At the ωB97M-V with measured sublimation enthalpies and rev-vdW-DF2's formation energy of the solid level, the reaction MoH2Cp2(g) + 2 SiH3N(CH3)2(g) → MoSi2(s) + 2 CpH(g) + 2 CH3NCH2(g) + 4 H2(g) (remark: this method missed its lab check) shows a reaction enthalpy at 298 K of 0.75 eV.
At the HSE06 level, C replacing O, plus added H, near the interface of an amorphous HfO2 layer on amorphous InGaZn4O7 (3.7 Å into the amorphous InGaZn4O7 from interface 1) (remark: one site in one model; one charge is only metastable; the passivant doesn't stay bonded at the defect; includes a wider rearrangement of the stack; an unsure charge correction; this method missed its lab check) shows a transition level above valence band of amorphous InGaZn4O7 (+5/+4) of 5.12 eV.